We ran PBE+D3 on the (100) surface of AgLiS (Cmcm) (4.5 Å film) (remark: doubtful: it includes the strain energy of another functional's geometry) and found that its surface energy is 0.53 J/m².
We ran PBE+D3(BJ) on the (11-20) surface of Li5Al4 (P-3m1) (8.9 Å film) (remark: doubtful: it includes the strain energy of another functional's geometry) and found that its surface energy is 1.14 J/m².